Calculated properties

Q: What does LAK on r2SCAN geometries give for a Ga atom (bonded to 5 O; 3.52 Å from the defect) at interstitial H (charge -1; as a hydroxyl; nearest metals Zn at 2.6 Å, Zn at 2.7 Å, In at 2.7 Å, In at 2.9 Å and Zn at 3.4 Å) in amorphous form of InGaZnO4 (remark: such values missed their lab check; a learned potential made the glass; it may ionize in a larger cell; metals trap two of the electrons, and in HSE06 such forms are almost never as stable as charge +1)?
A: The ⁷¹Ga quadrupolar coupling constant C_Q is 16.7 MHz.